Calculated properties

C-for-Si substitution at the (112)[1-10] symmetric tilt grain boundary in WSi2 with the C11b structure, substituting for Si on the boundary plane, one solute atom per 0.82 nm²; r²SCAN (remark: not checked against measurements; the solute relaxes over 1 Å off that site); impurity segregation energy with respect to a substitutional lattice site in bulk WSi2 (negative if bound) -3.07 eV
the reaction CH3CH2I* → CH2CH2I* + H* on Mo(110) precovered with 2.7 CH2CHCH2 per nm², 1.12 nm² cell; rev-vdW-DF2 (remark: this method missed its lab check on clean surfaces' barriers; the barrier may be too high, as the path starts above the reactants' lowest state; any barrier to entering the layer is left out; the saddle is mainly another motion than the bond's breaking; further bonds break past the saddle); apparent activation barrier, referenced to the gas-phase reactant -0.73 eV
single V adatom on one-layer MoS2; rev-vdW-DF2 (remark: the same calculation in r2SCAN+rVV10 missed its lab check on barriers); lowest hopping diffusion barrier 0.711 eV
amorphous indium gallium zinc oxide with an atomic ratio of In:Ga:Zn = 4:1:1, O atom (bonded to 3 In and 1 Zn; 3.39 Å from the defect) at interstitial H (charge +1; as a hydroxyl; nearest metals In at 2.4 Å, In at 2.8 Å, In at 2.8 Å, In at 2.9 Å and Ga at 3.0 Å); HSE06 on r²SCAN geometries (remark: such values missed their lab check; a learned potential made the glass); ¹⁷O quadrupolar coupling constant C_Q -2.33 MHz
initially clean bixbyite In2O3(111) with 0.6 O atoms per nm² each replaced by 2 Br, 1.78 nm^2 surface supercell; r²SCAN+rVV10; pre-modification mean Bader charge of surface In that becomes bonded to 1 added Br 1.91 e; Q_Bader (mean, after modification) of surface In bonded to 1 added Br 1.89 e; mean interatomic distance, prior to modification, along the In–O back bonds that stay intact, for surface In binding 1 added Br 2.183 Å; mean In–O back-bond length after modification, intact back bonds of surface In bonded to 1 added Br 2.166 Å
the gas-phase ion-pair formation e⁻ + MoCp2F → MoCpF⁺ + Cp⁻ + e⁻; PBE0-D3(BJ)//ωB97X-D3(BJ) (remark: not checked against measurements); minimum energy thermochemically required for the reaction at 0 K 8.13 eV
monoclinic ZrO2 (space group P21/c), interstitial H, charge -1, C1 symmetry, local vibrational mode: the 2nd highest of 3; r²SCAN; H→D isotope shift of the defect's harmonic vibrational frequency -378.8 1/cm; harmonic isotopic frequency ratio ω_H/ωD (D substituted for the H atom of the defect) 1.392
hexagonal La2O3 (space group P-3m1), Zn on La's site, net spin 1 μB at charge 0 and 0 μB at charge -1; HISS (remark: the same atoms are lower as another defect; such values missed their lab check); emission bandwidth at 0 K for electron capture by a center of charge 0 0.48 eV
H atom transfer from adsorbed SiH2I to the Si-terminated NbSi2(10-12) surface, leaving SiHI*; harmonic transition-state theory on rev-vdW-DF2 (remark: this method missed its lab check on barriers; a bond is so stretched that an adsorbate may be little more than its pieces; further bonds break past the saddle); log10 of the forward rate coefficient in s⁻¹ at 200 °C 11.2; log10 of the forward rate coefficient in s⁻¹ at 300 °C 11.5; log10 of the forward rate coefficient in s⁻¹ at 400 °C 11.7
amorphous HfO2, one Ar atom, at one cell's lowest site, centred 1.68 Å from the nearest atom of the undisturbed glass, closest contact Ar to O 2.62 Å, at rest; r²SCAN+rVV10 (remark: a learned potential made the glass; bonds of the glass change); harmonic vibrational frequency of the guest's highest mode with the glass atoms frozen 230 1/cm; 2nd highest harmonic frequency from the guest-only partial Hessian 180 1/cm; ω_harm of the guest (3rd highest mode, fixed host) 170 1/cm
6-cation-layer free-standing (10-10) slab of hexagonal wurtzite AlN (P63mc), in-plane lattice constants optimized, areas taken before relaxation, unpassivated; r²SCAN+rVV10 (remark: not checked against measurements); E_surf (mean of both faces) 2.63 J/m2; E − E_bulk(wurtzite, P63mc) 421.7 meV per cation; absolute difference in E_vac between the top and bottom surfaces 0.00 eV
cubic CaF2, (O(F)–V(F)) defect complex, charge 0, C2v symmetry, local vibrational mode: the 3rd highest of 3; r²SCAN (remark: may lie within the host's longitudinal optical band); wave number within the harmonic approximation 444 1/cm
formation of SiF(NH2)2(OP(O)(OH)2) and SiH3(NH2) from SiF(NH2)2(NHSiH3) and H3PO4 in water, solutes in molecular (undissociated) form, 1 M in pure water, implicit solvation only; ωB97M-V/C-PCM//B3LYP-D4 (remark: checked against only a few measurements); Gibbs free energy change for the reaction at 25 °C -34.5 kJ mol⁻¹
beta-Si3N4 (0001) with 6.0 OH and 6.0 NH groups per nm², reaction N-H* + Hf(OiPr)4 → N-Hf(OiPr)3* + iPrOH (Hf(OiPr)4 = tetraisopropoxohafnium), simulation cell cross-section 1.50 nm²; r²SCAN+rVV10 (remark: not checked against measurements; the slab has a lower form); reaction energy before product desorption, relative to the separated reactants -1.04 eV; reaction energy between isolated reactants and isolated products -0.49 eV; annealed-surface reaction energy, separated reactants to separated products -0.63 eV; gaseous product desorption energy 0.56 eV
Hf1 O4 Zr1 (space group Cmmm), C(Hf); DD-RSH-CAM (remark: a further charge may be stable); lower limit of the stable charge states -2 e
bare Ru(0001), surface Ru atom (bonded to 9 Ru, and to S of the adsorbate; level with the adsorbate-free surface's top heavy atom; one of 2 alike) beside intact adsorbed BuSH, coverage 0.99 per nm²; PBEsol ΔSCF on r²SCAN+rVV10 geometries (remark: its lab check passed, but had no case like this; at best metastable, as a reacted form is lower); Ru 3d5/2 core-level binding energy (CLBE, Fermi-level reference, aligned to one measured peak) 279.77 eV; Ru 3d5/2 core-level shift with respect to the substrate line -0.22 eV